Simulation summary

[r2SCAN+rVV10] triclinic C16H12BrNO5S (P-1): field gradient Vzz (N) = -10.1 ×10²¹ V/m², field gradient's asymmetry (N) = 0.10, quadrupole coupling size (N) = 4.98 MHz, highest NQR line (N) = 3.86 MHz, field gradient Vzz (S) = 6.26 ×10²¹ V/m², field gradient's asymmetry (S) = 0.11
[r2SCAN] Ni2RhZn3 (Cmmm): interband ε2 (3 eV) = 8.4, interband ε2 (5 eV) = 9.3
[r2SCAN+rVV10] triclinic C18H13Br3N2O (P-1): energy above hull = 307 meV/atom, cohesive energy = 5.04 eV/atom, density = 2.02 g/cm³
[r2SCAN+U shifted to the HSE06 gap] triclinic Fe1 O12 V4 (P1): refractive index at long wavelengths = 2.13, electronic permittivity = 4.52, refractive index at 589 nm = 2.23, birefringence at long wavelengths = 0.179, birefringence at 589 nm = 0.231, onset of direct absorption at 1 per μm = 2.85 eV